PbTe(100) on a hexagonal MoS2(0001) substrate was studied in r²SCAN+rVV10, where its ideal work of separation (W_sep) equals 0.358 J/m2, its minimum interfacial distance equals 3.51 Å and its dipole potential step across the interface equals -0.194 eV.
ZrPtGe(100) on a Cu(100) substrate, coincidence cell 3 was studied in r²SCAN+rVV10, where its ideal work of separation (W_sep) equals 3.27 J/m2, its minimum interfacial distance equals 2.36 Å and its contact potential difference Φ(ZrPtGe) − Φ(Cu) equals -0.970 eV.
VN(100) on a hexagonal C(0001) substrate was studied in r²SCAN+rVV10, where its ideal work of separation (W_sep) equals 0.511 J/m2, its minimum interfacial distance equals 3.28 Å and its contact potential difference Φ(VN) − Φ(C) equals -0.605 eV.
an AgMg(110)/polar orthorhombic hafnia-type HfO2(210) stack was studied in r²SCAN+rVV10 (remark: this method failed a lab check: a work of adhesion's change between two substrates), where its separation work equals 1.43 J/m2, its adhesion energy Wad (capped at twice the metal's surface energy) equals 1.43 J/m2 and its angle of contact equals 71.9 deg.
Within r²SCAN+rVV10, In(101) on a MnPt(001) substrate is found to have an ideal work of separation (W_sep) of 3.05 J/m2, a minimum interfacial distance of 2.71 Å and a contact potential difference Φ(In) − Φ(MnPt) of -1.13 eV.
I4/mmm In(101) on Pm-3m ZrRh3(111) was studied in r²SCAN+rVV10, where its ideal work of separation (W_sep) equals 2.98 J/m2, its minimum interfacial distance equals 2.71 Å and its contact potential difference Φ(In) − Φ(ZrRh3) equals -0.561 eV.
P42/mnm MoO2(100) on P63/mmc Ru(0001), fit 2 was studied in r²SCAN+rVV10, where its ideal work of separation (W_sep) equals 2.56 J/m2, its minimum interfacial distance equals 2.05 Å and its contact potential difference Φ(MoO2) − Φ(Ru) equals 1.10 eV.
hexagonal MoS2(0001) on a CsF(100) substrate was studied in r²SCAN+rVV10, where its ideal work of separation (W_sep) equals 0.219 J/m2, its minimum interfacial distance equals 3.66 Å and its dipole potential step across the interface equals 0.0646 eV.